First-principles data

Task: estimate the PBEsol result for the (100) surface of In2PAs (space group Pmn21) (4.2 Å film).
Answer: ionisation energy 5.2 eV

Q: What does HSE06 give for Ca substituting for Zr in ZrO2 (space group P42/nmc) (1 in 16)?
A: The calculated widest band gap in the vicinity of the Fermi level is 5.521 eV and the calculated electronic gap between occupied and empty levels is 0.000 eV.
Experiment gives undoped ZrO2 (tetragonal, P42/nmc) a band gap of 5.8 eV.

Task: estimate the PBEsol result for TiNiCuAl (space group F-43m).
Answer: lowest q = 0 optical phonon frequency ν_opt (minus sign if imaginary) 132.4 cm-1

Q: What does r2SCAN give for the (11-20) surface plane of LaYBiTe (space group R3m) (slab thickness = 4.5 Å)?
A: The near-Fermi-level density of states (DOS, window half-width ≈ 0.2 eV) is 0.715 states/eV per atom.